Calculated properties

the yttrium platinum germanide Y2PtGe (P2_1/m) was studied in r2SCAN, where its shear modulus equals 48 GPa and its E equals 122 GPa.
indium(II) telluride (InTe) (P6_3/mmc) was studied in r²SCAN+rVV10, where its shear modulus equals 13 GPa and its E equals 33 GPa.
Within r²SCAN+rVV10, Ba2Bi3 intermetallic (Immm) is found to have a shear modulus of 18 GPa and an E of 47 GPa.
the bismuth copper sulfide Bi5CuS8 (C2) was studied in r²SCAN+rVV10, where its shear modulus equals 25 GPa and its E equals 64 GPa.
Within r2SCAN, GaZn2O2N (Cmc2_1) is found to have a shear modulus of 63 GPa and an E of 167 GPa.
Within r2SCAN, Ca2Cu15Zn2 (R-3m) is found to have a shear modulus of 43 GPa and an E of 114 GPa.
Within r2SCAN, ZrMoP (P4/nmm) is found to have a shear modulus of 70 GPa and an E of 184 GPa.
the barium antimonide Ba5Sb4 (Cmce) was studied in r²SCAN+rVV10, where its shear modulus equals 16 GPa and its E equals 40 GPa.
the sodium uranium sulfide Na2US3 (C2/m) was studied in r2SCAN, where its shear modulus equals 25 GPa and its E equals 62 GPa.
Within r²SCAN+rVV10, the mercury beryllium sulfide Hg3BeS4 (I-42m) is found to have a shear modulus of 21 GPa and an E of 57 GPa.
the scandium nickel silicide Sc3Ni4Si4 (Immm) was studied in r2SCAN, where its shear modulus equals 102 GPa and its E equals 249 GPa.
Within r²SCAN+rVV10, the hafnium palladium carbide Hf4PdC3 (R-3m) is found to have a shear modulus of 109 GPa and an E of 277 GPa.